DFT results

At the DFT-r2SCAN level, a Si vacancy with added 2 H near the interface of SiO2 on Si0.75Ge0.25(001) strained to Si (at a depth of 3.5 Å in the Si0.75Ge0.25 from interface 1) (remark: one site in one model; a nearby site is lower; a lower state of another sort isn't counted; includes a wider rearrangement of the stack; not checked against measurements) shows a passivation energy referenced to molecular H2 (negative = exothermic, EF at mid-gap of Si0.75Ge0.25) of -1.41 eV.